First-principles data

According to MPB, on r²SCAN+rVV10 with the gap of HSE06, ordered AlTe₀.₇₅S₀.₂₅ (space group P6₃mc) has a least pitch of two waveguides at 1550 nm of 1384 nm.
According to MPB, on r²SCAN with the gap of HSE06, AgHgTeF (space group Pmma) has a least pitch of two waveguides at 1550 nm of 1292 nm.
According to MPB, on r²SCAN with the gap of HSE06, InGa2N3 (space group Cmc21) has a least pitch of two waveguides at 1550 nm of 1786 nm.